{"compound": "Cs2SnCl6", "space_group": "P-3m1", "system": "(10-10) slab, 6.2 Å film", "method": "HISS", "IP [eV]": 7.74}